Calculated properties

| compound | space group | case | functional | remark | result |
|---|---|---|---|---|---|
| trigonal AgCuAl | P3m1, No. 156 | external pressure of 9 GPa | PBEsol+SOC | - | near-Fermi-level density of states (DOS, window half-width ≈ 0.2 eV) 0.287 states/eV per atom; Fermi-surface average of v<sub>F</sub> 9.166 10⁵ m/s |
| KNaTa2S6 | P4/mmm | - | PBE | doubtful | near-Fermi-level density of states (DOS, window half-width ≈ 0.2 eV) 0.294 states/eV per atom |
| Mo2N | R-3m | +0.75% uniaxial strain along [0001] | LDA | - | near-Fermi-level density of states (DOS, window half-width ≈ 0.2 eV) 0.564 states/eV per atom; Fermi-surface average of v<sub>F</sub> 4.121 10⁵ m/s |
| orthorhombic ordered W<sub>0.5</sub>Mo<sub>0.5</sub> | Imma, No. 74 | - | r2SCAN | - | near-Fermi-level density of states (DOS, window half-width ≈ 0.2 eV) 0.482 states/eV per atom; Fermi-surface average of v<sub>F</sub> 7.624 10⁵ m/s |